Simulation summary

DFT (r2SCAN) gives KGaBr3 in C2/m a mean distance from the K site to its 9 nearest neighbours of 3.628 Å.

DFT (PBEsol) gives KCl2 in C2/m a mean distance from the K site to its 9 nearest neighbours of 3.429 Å.